First-principles data

PBEsol run on pyrochlore In2Ge2O7, under biaxial strain of -1.5% in the (111) plane finished: electron effective mass m* = 0.20 m₀
r2SCAN run on BaSnHf2O6 (barium tin hafnium oxide) (space group Fm-3m, cubic) finished: electron effective mass m* = 0.37 m₀
HSE06 run on ordered PbI1.5Br0.5 (space group P-3m1, trigonal), cell parameters taken from Ba2I3Br (remark: doubtful: two programs disagree under PBEsol) finished: electron effective mass m* = 0.35 m₀
TASK run on AgIn2PSe2 (space group I-4m2, tetragonal) finished: electron effective mass m* = 0.11 m₀
SCAN+rVV10 run on CsCl-type CaO, P = 4 GPa finished: electron effective mass m* = 0.59 m₀; vs measured: CaO (phase not stated) at ambient pressure: electron mass 0.68 m_e (700 to 800 K, polaron, Hall mobility)
PBEsol run on InGa6P7 (space group I-4m2), +2% biaxial strain in the (110) plane, other dimensions held finished: electron effective mass m* = 0.09 m₀
r2SCAN+D3(BJ)+SOC run on CIN (space group R3m, rhombohedral) (remark: doubtful) finished: electron effective mass m* = 0.93 m₀
r2SCAN+D3(BJ) run on beta-KrF2 (space group P42/mnm) (remark: doubtful) finished: electron effective mass m* = 1.19 m₀
HSE06+D3(BJ) run on SnO (tin oxide) (space group Pmn21, orthorhombic) finished: electron effective mass m* = 0.30 m₀
HSE06 run on TiGeO4 (space group I-4), +0.75% biaxial strain in the (001) plane (remark: doubtful) finished: electron effective mass m* = 2.46 m₀
r2SCAN+D3(BJ) run on S (space group R-3, rhombohedral), P = 1.5 GPa (remark: doubtful) finished: electron effective mass m* = 0.79 m₀
TASK run on As2SeOBr2 (space group Pm, monoclinic) finished: electron effective mass m* = 0.63 m₀